DFT results

DFT-r2SCAN predicts that Fe$_2$Pt$_3$Co (P4/mmm, No. 123) has a density of states N(E) averaged over approximately E$_F$ ± 0.4 eV of 0.663 states/eV per atom, a spin polarisation in the vicinity of the Fermi level of -56.42 % and a largest local magnetic moment (spin contribution) of 3.276 Bohr magnetons.
DFT (LDA) predicts that VC (vanadium carbide) (P6$_3$/mmc, No. 194) has a density of states N(E) averaged over approximately E$_F$ ± 0.4 eV of 0.774 states/eV per atom and a largest local magnetic moment (spin contribution) of 0.000 Bohr magnetons.
DFT-HSE06 gives LaSc3As4 (Cmmm) a density of states N(E) averaged over approximately E$_F$ ± 0.4 eV of 0.083 states/eV per atom.
WC gives Cr$_2$Rh (Fd$\bar{3}$m, No. 227) a density of states N(E) averaged over approximately E$_F$ ± 0.4 eV of 0.892 states/eV per atom.
GAM predicts that TaAu$_4$Ag (P4/mmm, No. 123) has a density of states N(E) averaged over approximately E$_F$ ± 0.4 eV of 0.476 states/eV per atom.
MS-PBEl gives LaAg2Al2 (I4/mmm) a density of states N(E) averaged over approximately E$_F$ ± 0.4 eV of 0.614 states/eV per atom.
r2SCAN+SOC gives ordered Nb$_3$Te$_{0.5}$S$_{0.5}$ (F4$_1$32, No. 210) (periodic 2/2 multilayer) a density of states N(E) averaged over approximately E$_F$ ± 0.4 eV of 0.562 states/eV per atom.
DFT-PBEsol gives Sc$_4$Os$_3$Ru$_3$Co$_2$ (R$\bar{3}$m, No. 166) (periodic 2/2 multilayer) a density of states N(E) averaged over approximately E$_F$ ± 0.4 eV of 0.984 states/eV per atom, a spin polarisation in the vicinity of the Fermi level of -14.54 % and a largest local magnetic moment (spin contribution) of 0.563 Bohr magnetons.
HISS predicts that Co$_2$Cu$_3$Pd$_3$ (Pmmm, No. 47) (periodic 1/1 multilayer) has a density of states N(E) averaged over approximately E$_F$ ± 0.4 eV of 0.203 states/eV per atom, a spin polarisation in the vicinity of the Fermi level of -7.69 % and a largest local magnetic moment (spin contribution) of 2.696 Bohr magnetons.
TASK predicts that Ni$_2$TeSe$_6$ (P$\bar{3}$1m, No. 162) has a density of states N(E) averaged over approximately E$_F$ ± 0.4 eV of 0.517 states/eV per atom.
TPSS predicts that SrNi$_2$Ge (R$\bar{3}$m, No. 166) has a density of states N(E) averaged over approximately E$_F$ ± 0.4 eV of 0.622 states/eV per atom.
PBEsol+SOC predicts that Pu$_2$Ir$_3$Rh$_3$B$_4$ (P6/mmm, No. 191) (periodic 2/2 multilayer) has a density of states N(E) averaged over approximately E$_F$ ± 0.4 eV of 0.854 states/eV per atom, a largest local magnetic moment (spin contribution) of 4.792 Bohr magnetons and a maximum absolute m$_{orb}$ over all atomic sites of 3.035 Bohr magnetons.